Task: estimate the optB86b-vdW result for Sn incorporated on the Si sublattice (Sn_Si) (site 2 of 3) in tetragonal Y2RuIr3Si4 [#115] (sublattice concentration 1/16) (remark: doubtful: it includes the strain energy of another functional's geometry).
Answer: substitution energy E_sub 1.5 eV

Q: What does DFT-HSE06 give for Hf incorporated on the Ti sublattice (Hf_Ti) (site 2 of 2) in tetragonal Ti2MoAl5 [#123] (sublattice concentration 1/8)?
A: The substitution energy E_sub is 0.5 eV.

Q: What does DFT-HSE06 give for Sc incorporated on the Nb sublattice (Sc_Nb) in fergusonite YNbO4 [#15] (sublattice concentration 1/4)?
A: The substitution energy E_sub is 3.7 eV.

Q: What does DFT-PBEsol give for Re incorporated on the Nb sublattice (Re_Nb) in monoclinic LiNbO3 [#6] (sublattice concentration 1/6) (remark: doubtful: two programs disagree under PBEsol)?
A: The substitution energy E_sub is 4.8 eV.